With LC-ωPBE + transition-state theory with a kT/h prefactor, we obtain for a dangling bond of O3≡Si• type near the SiO2/Si0.75Ge0.25(001) interface (Si0.75Ge0.25 strained to Si) (3.6 Å into the amorphous SiO2 from interface 2, total charge 0, reaction: Si• + H2 → Si-H + H) (remark: one path at one site in one model; the same calculation in HSE06 missed its lab check) a log10(kf/s⁻¹) with zero-point energy correction at 125 °C of 7.4 and a log10(kf/s⁻¹) with zero-point energy correction at 400 °C of 9.9.
Calculations on a gallium dangling bond back-bonded to three arsenic atoms near the interface of HfO2 with the (110) surface of GaAs (1.0 Å into the GaAs from interface 2, the lower (110) face of GaAs against HfO2, total charge 0, reaction: Ga• + H2 → Ga-H + H) with HSE06 + transition-state theory with a kT/h prefactor (remark: one path at one site in one model; the released atom ends up bonded, not free; not checked against measurements) yield a log10(kf/s⁻¹) with zero-point energy correction at 125 °C of 6.8, a log10(kf/s⁻¹) with zero-point energy correction at 400 °C of 9.6, a log10 of the ZPE-corrected reverse rate constant in s⁻¹ at 125 °C of 6.1 and a log10 of the ZPE-corrected reverse rate constant in s⁻¹ at 400 °C of 9.1.
With r²SCAN + transition-state theory with a kT/h prefactor, we obtain for O vacancy in the vicinity of the a-InGaZnO4/a-SiO2 interface (6.3 Å into the amorphous InGaZnO4 from interface 2, total charge +2, reaction: H in the O vacancy + H on a nearby anion → the vacancy + H2) (remark: one path at one site in one model; the reactants have a lower arrangement; not checked against measurements) a log10(kf/s⁻¹) with zero-point energy correction at 125 °C of 5.9 and a log10(kf/s⁻¹) with zero-point energy correction at 400 °C of 9.0.
With r²SCAN + transition-state theory with a kT/h prefactor, we obtain for V_O near the SiO2/Si(001) interface, model 2 (1.4 Å into the Si from interface 1, total charge 0, reaction: Si-Si + H2O → Si-OH + H-Si) (remark: one path at one site in one model; may include a change elsewhere in the stack; not checked against measurements) a log10(kf/s⁻¹) with zero-point energy correction at 125 °C of -2.3, a log10(kf/s⁻¹) with zero-point energy correction at 400 °C of 4.2, a log10 of the ZPE-corrected reverse rate constant in s⁻¹ at 125 °C of -4.7 and a log10 of the ZPE-corrected reverse rate constant in s⁻¹ at 400 °C of 2.7.
With HSE06 + transition-state theory with a kT/h prefactor, we obtain for an O-vacancy defect near the SiO2–4H-SiC(11-20) interface (0.0 Å into the amorphous SiO2 from interface 1, total charge 0, reaction: Si-Si + H2O → Si-OH + H-Si) (remark: one path at one site in one model; an end point may not be fully relaxed; may include a change elsewhere in the stack; the path dips below its start; not checked against measurements) a log10(kf/s⁻¹) with zero-point energy correction at 125 °C of -0.1 and a log10(kf/s⁻¹) with zero-point energy correction at 400 °C of 5.4.
Calculations on regular network O atom close to the interface of amorphous Al2O3 on amorphous InGaZn4O7 (1.0 Å into the amorphous InGaZn4O7 from interface 1, total charge +1, reaction: among the atoms of O-H, a step that breaks Zn-O and O-H and forms In-O and O-H) with HSE06 + transition-state theory with a kT/h prefactor (remark: one path at one site in one model; a more direct path may be much lower; not checked against measurements) yield a log10(kf/s⁻¹) with zero-point energy correction at 125 °C of 5.3 and a log10(kf/s⁻¹) with zero-point energy correction at 400 °C of 8.6.
With HSE06 + transition-state theory with a kT/h prefactor, we obtain for a regular Al-O bond near the interface of Al2O3 on Ga-terminated GaAs(001) (1.2 Å into the amorphous Al2O3 from interface 1, the upper cation-terminated (001) face of GaAs against Al2O3, total charge 0, reaction: Al-O + H2 → Al-H + H-O) (remark: one path at one site in one model; not checked against measurements) a log10(kf/s⁻¹) with zero-point energy correction at 125 °C of 3.5, a log10(kf/s⁻¹) with zero-point energy correction at 400 °C of 7.6, a log10 of the ZPE-corrected reverse rate constant in s⁻¹ at 125 °C of 10.6 and a log10 of the ZPE-corrected reverse rate constant in s⁻¹ at 400 °C of 11.8.
Calculations on a Si dangling bond (backed by two Si and one O) near the interface of Al2O3 on Si(001) (0.6 Å into the Si from interface 2, the lower (001) face of Si against Al2O3, total charge 0, reaction: Si• + H2O → Si-OH + H) with RPBE + transition-state theory with a kT/h prefactor (remark: one path at one site in one model; a route with other bond changes is lower; the released atom ends up bonded, not free; not checked against measurements) yield a log10(kf/s⁻¹) with zero-point energy correction at 125 °C of -2.2 and a log10(kf/s⁻¹) with zero-point energy correction at 400 °C of 4.2.
Calculations on a regular O atom near the interface of amorphous SiO2 on β-Ga2O3(-201) (1.2 Å into the β-Ga2O3 from interface 2, total charge +1, reaction: O-H → H on another O, sought towards the channel's middle) with HSE06 + transition-state theory with a kT/h prefactor (remark: one path at one site in one model; not checked against measurements) yield a log10(kf/s⁻¹) with zero-point energy correction at 125 °C of 3.6, a log10(kf/s⁻¹) with zero-point energy correction at 400 °C of 7.6, a log10 of the ZPE-corrected reverse rate constant in s⁻¹ at 125 °C of 0.2 and a log10 of the ZPE-corrected reverse rate constant in s⁻¹ at 400 °C of 5.6.
With r²SCAN + transition-state theory with a kT/h prefactor, we obtain for O vacancy in the vicinity of the a-InGa3Zn2O8/a-HfO2 interface (0.9 Å into the amorphous HfO2 from interface 2, total charge +2, reaction: H in the O vacancy + H on a nearby anion → the vacancy + H2) (remark: one path at one site in one model; not checked against measurements) a log10(kf/s⁻¹) with zero-point energy correction at 125 °C of -4.2, a log10(kf/s⁻¹) with zero-point energy correction at 400 °C of 3.0, a log10 of the ZPE-corrected reverse rate constant in s⁻¹ at 125 °C of 8.5 and a log10 of the ZPE-corrected reverse rate constant in s⁻¹ at 400 °C of 10.5.
With r²SCAN+rVV10 + transition-state theory with a kT/h prefactor, we obtain for a Ga dangling bond (backed by three N) near the interface of Al2O3 on Al0.25Ga0.75N(0001) (0.9 Å into the Al0.25Ga0.75N from interface 1, the Ga face, (0001), of Al0.25Ga0.75N against Al2O3, total charge 0, reaction: Ga-H + H2O → Ga-OH + H2) (remark: one path at one site in one model; not checked against measurements) a log10(kf/s⁻¹) with zero-point energy correction at 125 °C of 5.3 and a log10(kf/s⁻¹) with zero-point energy correction at 400 °C of 8.7.
Calculations on O vacancy in the vicinity of the a-InGaZnO4/a-HfO2 interface (0.0 Å into the amorphous HfO2 from interface 1, total charge +2, reaction: H in the O vacancy + H on a nearby anion → the vacancy + H2) with HISS + transition-state theory with a kT/h prefactor (remark: one path at one site in one model; may include a change elsewhere in the stack; not checked against measurements) yield a log10(kf/s⁻¹) with zero-point energy correction at 125 °C of -7.2 and a log10(kf/s⁻¹) with zero-point energy correction at 400 °C of 1.3.
With HSE06 + transition-state theory with a kT/h prefactor, we obtain for N_2O≡Si dangling bond near the Si(001)/Si4O5N2 interface (4.1 Å into the amorphous Si4O5N2 from interface 1, total charge 0, reaction: Si-H + HF → Si-F + H2) (remark: one path at one site in one model; an end point may not be fully relaxed; more than one step, with one saddle converged; not checked against measurements) a log10(kf/s⁻¹) with zero-point energy correction at 125 °C of 0.1 and a log10(kf/s⁻¹) with zero-point energy correction at 400 °C of 5.6.
Calculations on O vacancy in the vicinity of the a-SiO2/a-ZrO2 interface (5.6 Å into the amorphous ZrO2 from interface 1, total charge +1, reaction: H in the O vacancy → the vacancy + H on a nearby anion) with HISS + transition-state theory with a kT/h prefactor (remark: one path at one site in one model; not checked against measurements) yield a log10(kf/s⁻¹) with zero-point energy correction at 125 °C of -23.0 and a log10(kf/s⁻¹) with zero-point energy correction at 400 °C of -8.1.
With HSE06 + transition-state theory with a kT/h prefactor, we obtain for a Si dangling bond (backed by two Si and one O) near the interface of HfO2/SiO2 on Si(001) (0.5 Å into the Si from interface 4, the lower (001) face of Si against SiO2, total charge 0, reaction: Si-H + H2S → Si-SH + H2) (remark: one path at one site in one model; not checked against measurements) a log10(kf/s⁻¹) with zero-point energy correction at 125 °C of -6.8 and a log10(kf/s⁻¹) with zero-point energy correction at 400 °C of 1.5.
With r²SCAN + transition-state theory with a kT/h prefactor, we obtain for O vacancy in the vicinity of the a-In3GaZn2O8/a-HfO2 interface (0.5 Å into the amorphous In3GaZn2O8 from interface 1, total charge +1, reaction: H in the O vacancy → the vacancy + H on a nearby anion) (remark: one path at one site in one model; not checked against measurements) a log10(kf/s⁻¹) with zero-point energy correction at 125 °C of -4.0 and a log10(kf/s⁻¹) with zero-point energy correction at 400 °C of 3.2.
Calculations on an O vacancy near the a-Al2O3/ZnO(11-20) interface (2.1 Å into the amorphous Al2O3 from interface 1, total charge +1, reaction: H in the O vacancy → the vacancy + H on a nearby anion) with HSE06 + transition-state theory with a kT/h prefactor (remark: one path at one site in one model; an end point may not be fully relaxed; not checked against measurements) yield a log10(kf/s⁻¹) with zero-point energy correction at 125 °C of -19.9 and a log10(kf/s⁻¹) with zero-point energy correction at 400 °C of -6.3.
With r²SCAN + transition-state theory with a kT/h prefactor, we obtain for an O vacancy near the interface of monoclinic HfO2(001) on amorphous SiO2 (1.5 Å into the monoclinic HfO2 from interface 1, total charge +2, reaction: H in the O vacancy + H on a nearby anion → the vacancy + H2) (remark: one path at one site in one model; not checked against measurements) a log10(kf/s⁻¹) with zero-point energy correction at 125 °C of -5.5, a log10(kf/s⁻¹) with zero-point energy correction at 400 °C of 2.2, a log10 of the ZPE-corrected reverse rate constant in s⁻¹ at 125 °C of 10.5 and a log10 of the ZPE-corrected reverse rate constant in s⁻¹ at 400 °C of 11.7.
With r²SCAN+rVV10 + transition-state theory with a kT/h prefactor, we obtain for a Ga dangling bond back-bonded to three N atoms near the interface of Si3N4 on the polar faces of GaN (0.6 Å into the GaN from interface 1, the Ga face, (0001), of GaN against Si3N4, total charge 0, reaction: Ga• + H2 → Ga-H + H) (remark: one path at one site in one model; the released atom ends up bonded, not free; the H2 is bound to the site; not checked against measurements) a log10(kf/s⁻¹) with zero-point energy correction at 125 °C of 6.6, a log10(kf/s⁻¹) with zero-point energy correction at 400 °C of 9.4, a log10 of the ZPE-corrected reverse rate constant in s⁻¹ at 125 °C of -0.4 and a log10 of the ZPE-corrected reverse rate constant in s⁻¹ at 400 °C of 5.3.
Calculations on O vacancy in the vicinity of the a-InGaZnO4/a-Al2O3 interface (5.1 Å into the amorphous Al2O3 from interface 2, total charge +1, reaction: H in the O vacancy → the vacancy + H on a nearby anion) with r²SCAN + transition-state theory with a kT/h prefactor (remark: one path at one site in one model; not checked against measurements) yield a log10(kf/s⁻¹) with zero-point energy correction at 125 °C of -11.6, a log10(kf/s⁻¹) with zero-point energy correction at 400 °C of -1.3, a log10 of the ZPE-corrected reverse rate constant in s⁻¹ at 125 °C of 10.2 and a log10 of the ZPE-corrected reverse rate constant in s⁻¹ at 400 °C of 11.5.
Calculations on Si dangling bond (Ge, O, Si back bonds) near the interface in HfO2/SiO2/Si0.75Ge0.25(001) strained to match Si (0.6 Å into the Si0.75Ge0.25 from interface 1, the upper (001) face of Si0.75Ge0.25 against SiO2, total charge 0, reaction: Si-H → bare Si + H on a nearby anion) with HISS + transition-state theory with a kT/h prefactor (remark: one path at one site in one model; the same calculation in HSE06 missed its lab check) yield a log10(kf/s⁻¹) with zero-point energy correction at 125 °C of -32.9 and a log10(kf/s⁻¹) with zero-point energy correction at 400 °C of -13.9.
Calculations on O vacancy in the vicinity of the a-SiO2/a-La2O3 interface (0.3 Å into the amorphous SiO2 from interface 1, total charge +1, reaction: H in the O vacancy → the vacancy + H on a nearby anion) with HISS + transition-state theory with a kT/h prefactor (remark: one path at one site in one model; not checked against measurements) yield a log10(kf/s⁻¹) with zero-point energy correction at 125 °C of -12.7 and a log10(kf/s⁻¹) with zero-point energy correction at 400 °C of -2.0.
With HSE06 + transition-state theory with a kT/h prefactor, we obtain for near-interface V_O in a Hf0.5Zr0.5O2/SiO2/Si(001) heterostructure (0.9 Å into the amorphous SiO2 from interface 2, the first interface of SiO2 with Hf0.5Zr0.5O2, total charge +1, reaction: H in the O vacancy → the vacancy + H on a nearby anion) (remark: one path at one site in one model; not checked against measurements) a log10(kf/s⁻¹) with zero-point energy correction at 125 °C of -24.1, a log10(kf/s⁻¹) with zero-point energy correction at 400 °C of -8.7, a log10 of the ZPE-corrected reverse rate constant in s⁻¹ at 125 °C of 3.9 and a log10 of the ZPE-corrected reverse rate constant in s⁻¹ at 400 °C of 7.8.
Calculations on a Ga dangling bond (backed by two As and one O) near the interface of Al2O3 on cation-terminated In0.5Ga0.5As(001) (0.5 Å into the In0.5Ga0.5As from interface 2, the lower cation-terminated (001) face of In0.5Ga0.5As against Al2O3, total charge +1, reaction: Ga-H + H in a bond of the channel → bare Ga + H2) with r²SCAN + transition-state theory with a kT/h prefactor (remark: one path at one site in one model; the bonds that change differ from those named; not checked against measurements) yield a log10(kf/s⁻¹) with zero-point energy correction at 125 °C of 2.7, a log10(kf/s⁻¹) with zero-point energy correction at 400 °C of 7.1, a log10 of the ZPE-corrected reverse rate constant in s⁻¹ at 125 °C of 0.3 and a log10 of the ZPE-corrected reverse rate constant in s⁻¹ at 400 °C of 5.7.
With HSE06 + transition-state theory with a kT/h prefactor, we obtain for intact In–O bond near the amorphous Al2O3/amorphous In3GaZn2O8 interface (1.7 Å into the amorphous In3GaZn2O8 from interface 1, total charge 0, reaction: among the atoms of In-O + HF, a step that breaks In-O, Zn-O, O-Al and O-H and forms Ga-F, In-O, In-O and O-H) (remark: one path at one site in one model; a more direct path may be much lower; not checked against measurements) a log10(kf/s⁻¹) with zero-point energy correction at 125 °C of 4.7, a log10(kf/s⁻¹) with zero-point energy correction at 400 °C of 8.3, a log10 of the ZPE-corrected reverse rate constant in s⁻¹ at 125 °C of -6.0 and a log10 of the ZPE-corrected reverse rate constant in s⁻¹ at 400 °C of 2.0.
Calculations on an O vacancy near the interface of amorphous Al2O3 on the (001) surface of bixbyite In2O3 (0.0 Å into the bixbyite In2O3 from interface 1, total charge 0, reaction: the O vacancy + H2 → 2 H on its cations) with RPBE + transition-state theory with a kT/h prefactor (remark: one path at one site in one model; not checked against measurements) yield a log10(kf/s⁻¹) with zero-point energy correction at 125 °C of 2.5, a log10(kf/s⁻¹) with zero-point energy correction at 400 °C of 7.0, a log10 of the ZPE-corrected reverse rate constant in s⁻¹ at 125 °C of 4.4 and a log10 of the ZPE-corrected reverse rate constant in s⁻¹ at 400 °C of 8.1.
With HISS + transition-state theory with a kT/h prefactor, we obtain for a Ga dangling bond (backed by three N) near the interface of Si3N4 on the polar faces of Al0.25Ga0.75N (0.6 Å into the Al0.25Ga0.75N from interface 1, the metal face, (0001), of Al0.25Ga0.75N against Si3N4, total charge 0, reaction: Ga-H + H′2 → Ga-H′ + HH′) (remark: one path at one site in one model; the bonds that change differ from those named; not checked against measurements) a log10(kf/s⁻¹) with zero-point energy correction at 125 °C of 2.4, a log10(kf/s⁻¹) with zero-point energy correction at 400 °C of 6.9, a log10 of the ZPE-corrected reverse rate constant in s⁻¹ at 125 °C of 2.4 and a log10 of the ZPE-corrected reverse rate constant in s⁻¹ at 400 °C of 6.9.
Calculations on a Si dangling bond (backed by two O and one Ge) near the interface of SiO2 on Ge(001) (1.1 Å into the amorphous SiO2 from interface 2, total charge +1, reaction: Si-H + H in a bond of the channel → bare Si + H2) with HSE06 + transition-state theory with a kT/h prefactor (remark: one path at one site in one model; the bonds that change differ from those named; more than one step, with one saddle converged; this method missed its lab check) yield a log10(kf/s⁻¹) with zero-point energy correction at 125 °C of -10.0, a log10(kf/s⁻¹) with zero-point energy correction at 400 °C of -0.4, a log10 of the ZPE-corrected reverse rate constant in s⁻¹ at 125 °C of -16.2 and a log10 of the ZPE-corrected reverse rate constant in s⁻¹ at 400 °C of -4.1.
Calculations on regular network O atom close to the interface of amorphous HfO2 on amorphous In2O3 (2.4 Å into the amorphous In2O3 from interface 1, total charge +1, reaction: O-H → H on another O, sought towards the channel's middle) with HSE06 + transition-state theory with a kT/h prefactor (remark: one path at one site in one model; not checked against measurements) yield a log10(kf/s⁻¹) with zero-point energy correction at 125 °C of 10.7, a log10(kf/s⁻¹) with zero-point energy correction at 400 °C of 11.9, a log10 of the ZPE-corrected reverse rate constant in s⁻¹ at 125 °C of -5.0 and a log10 of the ZPE-corrected reverse rate constant in s⁻¹ at 400 °C of 2.5.
With HSE06 + transition-state theory with a kT/h prefactor, we obtain for an O vacancy near the amorphous Al2O3/β-Ga2O3(-201) interface (1.1 Å into the amorphous Al2O3 from interface 1, total charge +2, reaction: H in the O vacancy + H on a nearby anion → the vacancy + H2) (remark: one path at one site in one model; the reactants have a lower arrangement; not checked against measurements) a log10(kf/s⁻¹) with zero-point energy correction at 125 °C of 8.3 and a log10(kf/s⁻¹) with zero-point energy correction at 400 °C of 10.4.
With r²SCAN + transition-state theory with a kT/h prefactor, we obtain for O vacancy in the vicinity of the a-InGa3Zn2O8/a-Al2O3 interface (1.1 Å into the amorphous InGa3Zn2O8 from interface 1, total charge 0, reaction: the O vacancy + H2 → 2 H on its cations) (remark: one path at one site in one model; not checked against measurements) a log10(kf/s⁻¹) with zero-point energy correction at 125 °C of 7.2, a log10(kf/s⁻¹) with zero-point energy correction at 400 °C of 9.8, a log10 of the ZPE-corrected reverse rate constant in s⁻¹ at 125 °C of -3.7 and a log10 of the ZPE-corrected reverse rate constant in s⁻¹ at 400 °C of 3.3.